First-principles data

Compound, Space group, Theory, Result
Sc5Mg4Zn2, Pbam, r²SCAN, principal EFG component Vzz at the Zn site 2.71 ×10²¹ V/m²; quadrupole asymmetry parameter for zinc 0.56; modulus of the zinc nuclear quadrupole coupling e²Qq/h 8.01 MHz; highest-frequency Zn NQR line 2.28 MHz
Pd₆SrGe₄, P6̄m2, r²SCAN, shortest Pd–Ge distance 2.51 Å; shortest Sr–Ge distance 3.18 Å